pristine W(110) compared to a-Al₂O₃ with a surface OH density of 7.2 per nm², initial uptake of tetrakis(dimethylamido)hafnium after the inhibitor bis(dimethylamino)dimethylsilane (100 Pa; a layer with a one-molecule gap in each cell wherever it stays), precursor at 10 Pa / transition-state theory on r2SCAN+rVV10 (no better than guessing on published processes) (remark: this method missed its lab check on sticking probabilities; first steps on ideal surfaces, not a film's selectivity; one patch of a glass that a learned potential made; the slab has a lower form; this approach missed its lab check on selectivity; uptake on W(110) may be too high) / log10 of the uptake rate on W(110) over that on Al2O3 (150 °C) 0.0